DFT results

Within GGA-PBEsol, the cadmium nickel oxide CdNi3O4 [#221] is found to have a spin polarization around the Fermi energy of -21.30 % and a maximum local spin moment of 1.469 Bohr magnetons.

Cd2STe [P3m1] (+0.75% biaxial strain in the (0001) plane) was studied in Stillinger-Weber (force field), where its V/N equals 29 Å^3/atom.

Within rev-vdW-DF2, the cadmium tin chloride CdSnCl4 [#12] is found to have a crystallographic density Dx of 3.809 g/cm³, a mean NN distance of 2.700 Å, a unit-cell parameter a of 11.63 Å, a unit-cell parameter b of 4.008 Å, a unit cell dimension c of 7.136 Å and a cell angle beta (conventional cell) of 102.3 deg.

the magnesium cadmium zinc oxide MgCd2Zn3O6 [#21] (ε_biax = -1% in the (010) plane) was studied in GGA-PBE, where its longest Zn bond length in the first coordination shell equals 2.026 Å and its out-of-plane strain ε⊥ for the (010) orientation equals 1.517 %.